Task: estimate the HSE06 (partly with r²SCAN force constants) + T-matrix and Boltzmann transport result for P on N's site in wurtzite GaN (space group P63mc) (neutral, 1e20 defects/cm³) (remark: the same calculation in r2SCAN missed its lab check).
Answer: mean phonon-defect scattering rate from the force-constant change alone (1 THz) 0.021 ns⁻¹, mean phonon-defect scattering rate from the force-constant change alone (1.5 THz) 0.12 ns⁻¹, mean phonon-defect scattering rate from the force-constant change alone (2 THz) 0.44 ns⁻¹, mean phonon-defect scattering rate from the force-constant change alone (3 THz) 3.9 ns⁻¹, mean phonon-defect scattering rate from the force-constant change alone (4 THz) 40 ns⁻¹ and mean phonon-defect scattering rate from the force-constant change alone (6 THz) 39 ns⁻¹

Q: What does DFT-r2SCAN give for the Σ59 (7-13)[11-2] symmetric tilt grain boundary in fcc Al (remark: not checked against measurements)?
A: The work of separation is 1.67 J/m².

Task: estimate the ωB97M-V//ωB97X-D3(BJ) result for the gas-phase dissociative electron attachment e⁻ + SnCl3(NMe2) → SnCl2(NMe2) + Cl⁻ (remark: not checked against measurements).
Answer: thermochemical threshold energy at 0 K -0.29 eV

Q: What does r²SCAN on r²SCAN+rVV10 geometries give for an O atom (in Cl3HOTa; bonded to H and Ta; accepting an H bond from O) of the adsorbed product of the step O-TaCl4* + H2O → O-TaCl3(OH)* + HCl (earlier: TaCl5 binds at O-H and loses Cl as HCl) on OH-terminated α-cristobalite SiO₂(101) bearing 4.9 single Si–OH groups per square nanometer (adsorption density 0.61 nm⁻²) (remark: the product may have lower forms)?
A: The Bader charge of O (ground state) is -1.20 e, the Bader charge of O (with the core hole, counting its charge) is -0.78 e and the adsorbate's gain of Bader electrons with the core hole (which overstates the charge transfer) is 0.17.

Q: What does ωB97M-V//r²SCAN+rVV10 give for the reaction Hf(acac)2* + F* + Sn(acac)2(g) → Hf(acac)3* + SnF(acac)(g) at a top Hf atom (originally bonded to already come out onto the surface, 6.3 Å from its site, and has 6 F) on fluorine-terminated m-HfO₂(-111) with a F surface density of 18.3 nm⁻² (after surface restructuring, in a cell of 1.31 nm²) (remark: not checked against measurements; crowded by its periodic images; the surface has many rebuilt forms, and lower ones may exist; the surface is metastable, as it has a lower form)?
A: The reaction energy of the ligand's uptake is -0.42 eV.

Task: estimate the PBEsol on HSE06 geometries result for the Al_{Si}–Niᵢ complex in c-Si (charge 0, spin 1/2, about Cs symmetry, nucleus: Si with 4 Si at 2.36 Å, 5.88 Å from the atom with the most spin, mean of 2 alike) (remark: the isotropic part lacks core polarization).
Answer: isotropic ²⁹Si hyperfine coupling a -9.16 MHz and axial ²⁹Si hyperfine coupling b (A∥ = a + 2b) -2.51 MHz

Task: estimate the PBEsol ΔSCF on r²SCAN+rVV10 geometries result for a C atom (in C3H9Si; bonded to 3 H and Si; one of 3 alike) of reacted SiMe3Cl (split into C3H9Si (on O) and Cl (on Mg)) on bare MgO (100) substrate (adsorption density 0.71 nm⁻²) (remark: not checked against measurements; other products may be lower).
Answer: core-level C 1s binding-energy shift (relative to C bonded to 3 H and Si in gaseous SiMe3Cl) -1.48 eV

Q: What does LAK on r²SCAN geometries give for an In atom (bonded to 5 O and 1 H; to 6 O without the defect; 1.90 Å from the defect) at an O vacancy holding two H (charge 0; as two H on metals; the missing O was bonded to 2 In, 1 Ga and 1 Zn; nearest metals Ga at 2.0 Å, In at 2.4 Å, Zn at 2.4 Å, In at 2.5 Å and In at 3.2 Å) in amorphous 4:1:1 indium-gallium-zinc oxide (remark: such values missed their lab check, which had only other elements; a learned potential made the glass)?
A: The quadrupole coupling C_Q of ¹¹⁵In is 173 MHz.

Q: What does ωB97X-D3(BJ) give for gaseous SnCl4(PH3)⁻ (doublet, anion of: tetrachloro(phosphine)tin)?
A: The zero-point energy is 0.807 eV.

Q: What does DFT-r2SCAN give for a single N-for-O substitution in an amorphous oxide with cation composition In:Ga:Zn = 2:1:3 (charge state -1, nitride ion, bond lengths N–Zn 1.92 Å and N–In 2.10, 2.17 and 2.34 Å) (remark: a learned potential made the glass)?
A: The highest harmonic wavenumber of the defect's atoms, with the host held is 618 cm-1 and the Bader charge of that N is -1.49 e.

Q: What does r²SCAN+rVV10//rev-vdW-DF2 give for the reaction Al(CH3CH(CH2)CH3)2* → Al(CH3CH(CH2)CH3)* + CH3CH(CH2)CH3* on Al/Sc-terminated Al3Sc(111) (remark: the same calculation in rev-vdW-DF2 missed its lab check)?
A: The activation barrier from the adsorbed reactant is 0.83 eV.

Q: What does scalar-relativistic Hartree-Fock give for an isolated neutral Y–Xe atom pair (lowest state found, E(AB) − E(A) − E(B)) (remark: not checked against measurements)?
A: The interaction energy (0.35 Å apart) is 8261.6 eV, the interaction energy (0.4 Å apart) is 5668.8 eV, the interaction energy (0.45 Å apart) is 4063.3 eV, the interaction energy (0.5 Å apart) is 3025.2 eV, the interaction energy (0.6 Å apart) is 1765.6 eV and the interaction energy (0.7 Å apart) is 1047.0 eV.